crystal, case, method, remark, "energy change on replacing one tungsten atom with boron drawn from gaseous BH₃ less 3/2 H₂, the removed atom going to solid tungsten [eV]", energy change on moving the impurity to this site from an equivalent site 4.6 Å below the surface [eV]
B in place of one W atom 3.1 Å below the W(100) surface, B relaxes off the site, rev-vdW-DF2, this method missed its lab check on pure metals, 1.23, -0.68